## chd adsorbed on Mo(110) precovered with 10.7 O per nm², 1.12 nm² cell, chd: 1,3-cyclohexadiene
rev-vdW-DF2 results
remark: this method missed its lab check on clean surfaces; the layer rearranges into a higher form than its reference, and a lower one may exist; the layer has a lower arrangement that the search missed
surface binding energy of the adsorbate, E<sub>b</sub> (negative if bound): -2.10 eV
shift in adsorption energy vs. the clean surface (positive if weaker): 0.57 eV

## SiH<sub>2</sub>I<sub>2</sub> on Si-terminated tetragonal MoSi<sub>2</sub>(112) with 8.1 preadsorbed Cl atoms per nm², 1.24 nm² cell
optB88-vdW//rev-vdW-DF2 results
remark: the same calculation in rev-vdW-DF2 missed its lab check on clean surfaces; the surface itself rearranges; the layer has a lower arrangement that the search missed; may include a further rebuilding of the surface
surface binding energy of the adsorbate, E<sub>b</sub> (negative if bound): -0.63 eV
shift in adsorption energy vs. the clean surface (positive if weaker): 0.08 eV

## CF on trimethylsilylated α-cristobalite SiO<sub>2</sub>(101) (2.4 OSiMe3 and 2.4 OH per nm²), coverage 0.61 per nm², intact
RPBE-D3//r2SCAN+rVV10 results
remark: not checked against measurements; distant slab atoms move, so it may depend on the cell's size; one of several forms of this termination; at best metastable, as a reacted form is lower in r2SCAN+rVV10
adsorption energy, negative when adsorption is favourable: -0.23 eV

## OH adsorbed on β-Si3N4(0001) with 6.0 Cl and 6.0 NH per nm², coverage 0.67 per nm², intact
ωB97M-V//r2SCAN+rVV10 results
remark: not checked against measurements; at best metastable, as a reacted form is lower in r2SCAN+rVV10
adsorption energy, negative when adsorption is favourable: -0.20 eV

## Ni(PF<sub>3</sub>)<sub>4</sub>(ads) on (Ni,Si)-terminated NiSi(111) with N(CH<sub>3</sub>)<sub>2</sub>(ads) already present at 2.6 nm⁻², 1.54 nm² cell
rev-vdW-DF2 results
remark: this method missed its lab check on clean surfaces
surface binding energy of the adsorbate, E<sub>b</sub> (negative if bound): -0.48 eV
shift in adsorption energy vs. the clean surface (positive if weaker): 0.05 eV

## RuF5 adsorbed on Ru(0001) precovered with 4.9 C2H5 per nm², 1.02 nm² cell
rev-vdW-DF2 results
remark: this method missed its lab check on clean surfaces; the layer rearranges into a higher form than its reference, and a lower one may exist; the layer has a lower arrangement that the search missed; the search may have missed a lower arrangement of the layer
surface binding energy of the adsorbate, E<sub>b</sub> (negative if bound): -4.40 eV
shift in adsorption energy vs. the clean surface (positive if weaker): 0.03 eV

## IrF<sub>6</sub> adsorbed on Ir(111) with a precoverage of 5.8 CO nm⁻², 1.03 nm² cell
r2SCAN+rVV10//rev-vdW-DF2 results
remark: the same calculation in rev-vdW-DF2 missed its lab check on clean surfaces
surface binding energy of the adsorbate, E<sub>b</sub> (negative if bound): -3.00 eV

## InMe3 adsorbed on GaN(0001), with three Cl for every four top Ga atoms, coverage 0.95 per nm², intact
RPBE-D3//r2SCAN+rVV10 results
remark: not checked against measurements; partly dissociated, with a bond stretched by over 18%; the slab has an unscreened polarization field; a bond of the surface opens
adsorption energy, negative when adsorption is favourable: -0.93 eV

## TiCpCl3 adsorbed on Si-terminated C54-TiSi2(111) precovered with 3.3 (Cp) per nm², 1.82 nm² cell
r2SCAN+rVV10//rev-vdW-DF2 results
remark: the same calculation in rev-vdW-DF2 missed its lab check on clean surfaces
surface binding energy of the adsorbate, E<sub>b</sub> (negative if bound): -0.66 eV